Computed values

Iron on the silicon site in 4H-SiC (4H, charge state -1, S = 5/2, hexagonal Si site, approximately C_3v symmetry) was studied in hybrid DFT (HSE06), where its total spin-up minus spin-down population of the C atoms equals 0.77 electrons, its total spin-up minus spin-down population of the Fe atoms equals 3.96 electrons and its total spin-up minus spin-down population of the Si atoms equals 0.27 electrons.
Within RPBE ΔSCF on r2SCAN+rVV10 geometries, a Cl atom (in Cl3OW; bonded to W) of reacted WOCl4 (split into Cl3OW (on O and Ru) and Cl (on Ru)) on 0.25 ML O(hcp)/Ru(0001)-(2×2) (adsorbate coverage of 0.99 per nm²) (remark: its lab check passed, but had no case like this; other products may be lower) is found to have a Cl 2p3/2 core-electron binding energy (CEBE) from EF on a scale anchored to one measured line of 197.97 eV.
Within PBEsol on r2SCAN+rVV10 geometries, a metal-ferroelectric-metal stack of (001)-oriented P4mm KNbO3 and Pt(001) electrodes at zero bias (17 cation planes thick, ending in NbO2, fcc Pt strained to fit the film, abrupt single-domain model) (remark: not checked against measurements; sensitive to the k-mesh; carriers spilled into the film in r2SCAN+rVV10, so barriers and fields reflect a pinned band edge, not the interface) is found to have an internal electric field along the film normal (positive along the polarization) of -1.4 MV/cm.
Within r2SCAN+rVV10, a 3-layer stack of GaS in AbbA CaaC AccA stacking (sites lettered from the bottom, anions in capitals) (remark: not checked against measurements) is found to have a V_2 − V_1 (mean electrostatic potential at each layer's atoms, layers numbered from the bottom) of 17.1 mV, an upward e⁻ transfer (layer 1 → layer 2) of -0.55 ×10¹² cm⁻², a V_3 − V_2 (mean electrostatic potential at each layer's atoms, layers numbered from the bottom) of -6.2 mV and an upward e⁻ transfer (layer 2 → layer 3) of 0.03 ×10¹² cm⁻².
aqueous H2O2 oxidation of the Si–H bond in the SiGeSn model cluster Si(SiH3)(SnH3)(OH)–H (oxidation in a single elementary step, 1 molar etchant, 3 more waters included explicitly) was studied in ωB97M-V/C-PCM//B3LYP-D4 (remark: this method missed its lab check; B3LYP-D4 and ωB97M-V disagree, so the saddle may be misplaced; a lower path may exist; probably too high, as this functional overestimates saddles with a long O-O bond), where its maximum Gibbs energy rise from the reactants or any minimum to a later transition state at 25 °C equals 165.0 kJ mol⁻¹ and its log10 of the pseudo-first-order Eyring rate constant per bond in s⁻¹ at 25 °C and 1 mol/L etchant equals -16.1.
V_O + 1H defect complex in a-InGaZnO4 (3 K/ps quench) (per-site values, averaged) was studied in r2SCAN + transition-state theory (remark: a learned potential made the glass; not checked against measurements; in r2SCAN it would probably ionise first at some sites), where its log10 of the hop rate (s⁻¹) for the lowest-barrier H jump between metal atoms, charge state +1, 100 °C equals -9.1, its log10 of the hop rate (s⁻¹) for the lowest-barrier H jump between metal atoms, charge state +1, 250 °C equals -2.6 and its log10 of the hop rate (s⁻¹) for the lowest-barrier H jump between metal atoms, charge state +1, 400 °C equals 1.0.
solid Ta(C5H10N)5 (C5H10N has SMILES C1CC[N-]CC1) (molecular solid, space group: P21/c, formula units per primitive cell: 4) was studied in rev-vdW-DF2, where its ρ equals 1.515 g/cc and its cell edge length parallel to the unique axis equals 10.092 Å.
Within DFT (r2SCAN), an O atom (neighbours Ga at 1.83 Å (which has 4 O), Ga at 1.87 Å (4 O), Ga at 2.02 Å (6 O); 2.6 Å from the defect) at interstitial H (charge 0; as unbonded H; nearest metals Ga at 2.6 Å, Ga at 2.9 Å, Ga at 2.9 Å, Ga at 2.9 Å and Ga at 3.0 Å) in amorphous form of Ga2O3 (remark: a learned potential made the glass; the structure isn't a minimum in HSE06; this form is never the stable one in HSE06) is found to have an A_iso(¹⁷O) of -12.3 MHz, a ¹⁷O hyperfine principal value (smallest in magnitude) of -5.3 MHz, a ¹⁷O hyperfine principal value (intermediate in magnitude) of -5.5 MHz and a ¹⁷O hyperfine principal value (largest in magnitude) of -26.1 MHz.
Within DFT-PBEsol, polar orthorhombic (Pca21) Hf0.5Zr0.5O2 with Sb on 12.5% of the cation sites and compensating vacancies on 3.12% of the O sites (mechanically free, single Hf14Zr14Sb4O62 SQS, monodomain, long axis as 1, polarization as 3, sign of P taken from the fluorite reference) (remark: not checked against measurements; functionals disagree widely) is found to have a piezoelectric constant e33 of -1.76 C m⁻².
Within HSE06 on r2SCAN geometries, an O atom (bonded to 4 Zn; 2.98 Å from the defect) at an O vacancy holding one H (charge +1; as H on metal; the missing O was bonded to 4 Zn; nearest metals Zn at 1.8 Å, Zn at 1.9 Å, Zn at 1.9 Å, Zn at 2.7 Å and Ga at 3.8 Å) in a-Ga-Zn-O (cation ratio Ga:Zn = 1:5) (remark: such values missed their lab check; a learned potential made the glass) is found to have a ¹⁷O quadrupole coupling C_Q (eQV_zz/h) of -2.09 MHz.
Within r2SCAN + T-matrix and Boltzmann transport, interstitial Na in alpha-Al2O3 [R-3c] (charge +1, no free-carrier scattering, 1e20 defects/cm³, averaged over directions) (remark: this method missed its lab check on dopants that give free carriers; the defect's scattering is probably a little low) is found to have a lattice thermal conductivity suppression (1 − κL/κL,0) at 300 K of 14 % and a defect-induced thermal resistivity at 300 K of 4.0 m K/kW.
ZrO2 (Pca2₁) ((011) film, -1% epitaxial strain) was studied in r2SCAN+rVV10, where its mass density equals 6.104 g/cc and its effective polar phonon frequency equals 314 cm⁻¹.
Within PBE0-D3(BJ)//ωB97X-D3(BJ), gaseous TiHF3 (name: trifluorohydridotitanium) (remark: not checked against measurements) is found to have an ionisation energy (vertical) of 12.29 eV, an AIE (cation rearranges) of 9.41 eV, a vertical EA of 0.84 eV, an adiabatic electron affinity (EA_a) of 1.55 eV and a vertical photodetachment energy of the anion of 2.25 eV.
Within PBE0-D3(BJ)//ωB97X-D3(BJ) (ωB97X-V for some structures), the gas-phase reaction MoO2Br2 + Si(CH3)(OSiH3)3 → MoO(OSi(OSiH3)3)(CH3)Br2 (second reactant: a molecular model of a methyl; surface modeled: a low-k organosilicate) (remark: not checked against measurements; another of the model's groups binds in the highest saddle, which may lie too low) is found to have a singlet TS enthalpy relative to isolated reactants (T = 298 K) of 124.0 kJ mol⁻¹.
R3m InGaZnO4 with Be substituted for 6.25% of the Zn atoms (7.7×10²⁰ cm⁻³) (Ga/Zn layer-ordered crystal, periodic neutral dopants, pristine r2SCAN cell, no SOC) was studied in DFT (r2SCAN) (remark: not checked against measurements), where its number of free carriers per dopant atom in the host bands equals 0.00.
ZnO (space group P6_3mc) doped with 8.8×10²⁰ cm⁻³ of Sb replacing 2.08% of the Zn atoms (periodically repeated neutral impurity with 3m point symmetry, at the pure host's r2SCAN lattice constants, SOC not included) was studied in LAK on r2SCAN geometries (remark: not checked against measurements; another form is close in energy, and other methods may prefer it; one dopant per cell can't show mixed charge states), where its free-electron count per dopant equals 1.
a-In-Sn-Zn-O (In:Sn:Zn = 3:1:2) containing an H_i defect (realization no. 1 of the 145-atom cell) was studied in hybrid DFT (HSE06) (remark: a learned potential made the glass; the activation energy is too high, to judge by measurements), where its migration energy for long-range transport measured from the global-minimum site, charge state +1 equals 1.25 eV.
Within RPBE, the fcc Cu(111) / Sc-terminated CrB-type ScSi(010) junction (bottom layer named first, 16:6 surface-cell coincidence, residual strain ≤ 0.9%, close-packed rows at 5° to those of the preceding crystal) (remark: the same calculation in r2SCAN missed its lab check; an idealized interface) is found to have a work of adhesion between the lower Cu and the upper ScSi of 1.49 J/m^2.
Within HSE06 on r2SCAN geometries, an In atom (neighbours O at 2.09, 2.12, 2.13, 2.21 and 2.48 Å; nearest metal Zn at 3.19 Å; 2.52 Å from the defect) at interstitial H (charge 0; as H on metal; nearest metals Zn at 1.8 Å, Ga at 2.2 Å, In at 2.5 Å, Ga at 3.2 Å and Ga at 3.4 Å) in amorphous mixed oxide of indium, gallium and zinc in the atomic proportions 2:3:1 (remark: a learned potential made the glass; the structure isn't a minimum in HSE06; this method's Ga and In couplings were 30 to 70% too small in two measured radicals; the isotropic part lacks core polarization; this form is never the stable one in HSE06) is found to have a Fermi contact term for ¹¹⁵In of -130 MHz, a principal ¹¹⁵In hyperfine coupling constant of least magnitude of -127 MHz, an intermediate-magnitude principal value of the ¹¹⁵In hyperfine tensor of -129 MHz and a largest-magnitude eigenvalue of the In-115 hyperfine matrix of -134 MHz.
Within PBE0-D3(BJ)//ωB97X-D3(BJ), the gas-phase dissociative electron attachment e⁻ + BEtCl2 → BEtCl⁻ + Cl (remark: not checked against measurements) is found to have an Eth (thermochemical, 0 K) of 4.64 eV.
Within ωB97M-V//PBE0-D3(BJ), the gas-phase reaction MoCl5(SMe) → MoCl5 + SMe (remark: not checked against measurements; unsure, as CCSD(T) disagrees; spin-contaminated; the program warned about an electronic state) is found to have a DH_298 (bond dissociation enthalpy) of 50.3 kJ mol⁻¹, a free energy change ΔG for the reaction at 298 K, 1 bar of 3 kJ mol⁻¹, a free energy change ΔG for the reaction at 500 K, 1 bar of -29 kJ mol⁻¹ and a free energy change ΔG for the reaction at 700 K, 1 bar of -62 kJ mol⁻¹.
An In atom (bonded to 5 O; 3.06 Å from the defect) at interstitial H (charge -1; as H on metal; nearest metals In at 1.9 Å, In at 1.9 Å, In at 3.1 Å, Zn at 3.1 Å and Zn at 3.2 Å) in amorphous In-Zn oxide (In:Zn = 1:2) was studied in HSE06 on r2SCAN geometries (remark: such values missed their lab check, which had only other elements; a learned potential made the glass; usually not the lowest form at this charge), where its ¹¹⁵In nuclear quadrupole coupling constant (C_Q) equals -308 MHz.
Within CCSD(T)//ωB97X-D3(BJ), H atom elimination from MoHF5 upon gas-phase electron capture to leave the MoF5⁻ anion (remark: not checked against measurements; some of this molecule's thresholds have a large triples correction) is found to have an Eth (thermochemical, 0 K) of -2.19 eV.
adsorbed CHCHCH on Si-terminated tetragonal WSi2(112) was studied in optB88-vdW//rev-vdW-DF2 (remark: the same calculation in rev-vdW-DF2 missed its lab check), where its formation energy with CH4(g) and H2(g) as reference states equals 3.02 eV.
Within DFT (r2SCAN), silver diffusing by the vacancy mechanism in TiN [No. 225] (Ti sublattice, paired with V_Ti, rich limits at the elemental references or the onset of spontaneous vacancy formation, other compounds not considered) (remark: this method missed its lab check; diffusion in real samples may be far faster) is found to have a diffusion activation energy at the equilibrium vacancy concentration under Ti-rich conditions of 5.56 eV and a diffusion activation energy at the equilibrium vacancy concentration under N-rich conditions of 3.34 eV.
Within r2SCAN-D4//ωB97X-D3(BJ), the gas-phase dissociation GeMe2Br → GeMe2 + Br (remark: not checked against measurements; a structure keeps a stray imaginary mode) is found to have a bond dissociation energy at 0 K of 2.82 eV.
the gas-phase dissociation Si(allyl)F3 → Si(allyl)F2 + F was studied in PBE0-D3(BJ)//ωB97X-D3(BJ) (remark: not checked against measurements), where its bond dissociation energy at 0 K equals 6.43 eV.
The reaction H* + H* → H2(g) (recombinative desorption) at the two atoms of the upper terrace's last dimer (Si-H and Ge-H) on otherwise clean Si(001)-2×1 with rebonded SB steps (4.73 nm² cell) was studied in transition-state theory on HSE06-D3(BJ)//r2SCAN+rVV10 (remark: r2SCAN+rVV10 missed its lab check on barriers; its electronic state is in doubt; the steps were kept buckled, though a level form with spins is lower in some methods), where its log10 of the rate coefficient for crossing the barrier, in s⁻¹, at 400 °C equals -2.4, its log10 of the rate coefficient for crossing the barrier, in s⁻¹, at 600 °C equals 1.3, its log10 of the rate coefficient for crossing the barrier, in s⁻¹, at 800 °C equals 3.6 and its log10 of the rate coefficient for crossing the barrier, in s⁻¹, at 1000 °C equals 5.2.
An F atom (bonded to Mo; 3.0 Å above the adsorbate-free surface's top heavy atom) of intact adsorbed MoF6 on clean NiSi(010) (Pnma setting, b the shortest axis) (adsorbate coverage of 0.89 per nm²) was studied in PBEsol ΔSCF on r2SCAN+rVV10 geometries (remark: its lab check passed, but had no case like this; the thin slab distorts; the surface is metastable, as it has a lower form; partly dissociated, with a bond stretched by over 18%; at best metastable, as a reacted form is lower), where its F 1s core-electron binding energy (CEBE) from EF on a scale anchored to one measured line equals 684.22 eV.
Within r2SCAN+rVV10, a regular In-O bond near the interface of amorphous Al2O3 on amorphous InGaZnO4 (2.0 Å into the amorphous InGaZnO4 from interface 1, total charge 0, reaction: among the atoms of In-O + HF, a step that breaks In-O, In-O, In-O, In-O, Zn-O, O-Al and O-H and forms In-O, In-O, In-F, In-O, O-Al, O-Al and O-H) (remark: one path at one site in one model; not checked against measurements) is found to have a ΔEIS vs. neutral site + HF(g) of -1.19 eV and an EFS relative to neutral site + HF(g) of -1.70 eV.
the aqueous cleavage of the Si-O bond of SiF-O at a corner of the cage Si4O6, whose other corners bear H (a cluster model of SiO2) by HF (3 additional explicit water molecules, 1 M etchant, associative mechanism) was studied in ωB97M-V/SMD//B3LYP-D4 (remark: this method missed its lab check), where its maximum Gibbs energy rise from the reactants or any minimum to a later transition state at 25 °C equals 37.7 kJ mol⁻¹, its log10 of the pseudo-first-order Eyring rate constant per bond in s⁻¹ at 25 °C and 1 mol/L etchant equals 6.2 and its log10 of the bimolecular Eyring rate constant per bond (L mol⁻¹ s⁻¹, 25 °C, dilute limit) equals 6.2.
Sn replacing W at the peak of the γ-surface path for a 1/2[1-11] displacement on (110) in W [No. 229] was studied in PBEsol on r2SCAN geometries (remark: not checked against measurements), where its ΔE_seg (site adjacent to the fault plane, nearest position, negative = segregation favored) equals -0.925 eV.